{"compound": "MgAg2Sn", "space_group": "#123", "system": "indium replacing tin (In_Sn), 1 of 8 replaced", "method": "HSE12s", "density of states within about 0.4 eV of the Fermi energy [states/eV per atom]": 0.257}
{"compound": "Ni2AgIn2", "space_group": "#156", "system": "(11-20) surface plane, film thickness 6.4 Å", "method": "LDA", "work function Φ [eV]": 4.70}
{"compound": "MoWPt6Cu4", "space_group": "I4/mmm", "method": "SevenNet-0 (machine-learned potential)", "transverse sound velocity vt of the polycrystalline aggregate [km/s]": 1.830, "elastic-constant Debye temperature TD [K]": 252.8}
{"compound": "Ga8N3P3Sb2", "space_group": "#1", "system": "oxygen replacing nitrogen (O_N) (site 3 of 3), 1 of 6 replaced", "method": "HSE06", "remark": "doubtful: the cell isn't fully relaxed", "density of states within about 0.4 eV of the Fermi energy [states/eV per atom]": 0.074}